DFT results

Within r2SCAN+rVV10, V₂O₅ (vanadia) (P2₁/c) is found to have an electron mass parallel to the b-axis of 0.74 mₑ, a mn* at 20° to the bc-plane normal of 0.87 mₑ and an effective electron mass at 20° to the c direction of 3.6 mₑ.
Sr₂Cu₂TeO₆Br₂ (P2₁/c) was studied in r²SCAN, where its single-crystal elastic constant C46 equals -2.2 GPa.